Computed values

3-atom Ru nucleus on a Pt(111) substrate, lowest flat-lying form by r²SCAN+rVV10 (remark: the program warned about an electronic state; its magnetic state differs between methods) => shortest Ru-Ru internuclear distance in the cluster 2.50 Å, min. distance to a surface platinum atom 2.57 Å, net atomic charge summed over the cluster, Bader method 0.95 e, Hirshfeld net spin population N↑ − N↓ of the cluster 6.6 μ_B, adhesion energy relative to the free cluster frozen in its supported geometry (positive = bound) 9.24 eV